gaseous MnCp(CO)2(NH3)⁻, doublet, in loosely held pieces, anion of: amminedicarbonyl(cyclopentadienyl)manganese
functional: ωB97X-D3(BJ)
d_min(Mn–C): 1.758 Å
Mn–N interatomic distance: 3.816 Å